Simulation summary

1. amorphous SiO2 with 4.1 OH/nm², band of the O-H stretch of OH bonded to Si (2 modes per cell) at the reacting site before the step O-H* + Si2Cl6 → O-Si(SiCl3)Cl2* + HCl (SiCl3 = trichlorosilyl), supercell cross-section 1.5 nm²: GGA-PBEsol (remark: such values missed their lab check in r2SCAN+rVV10; one small patch, and a learned potential made the glass) intensity-weighted centroid of the harmonic frequencies 3742 cm⁻¹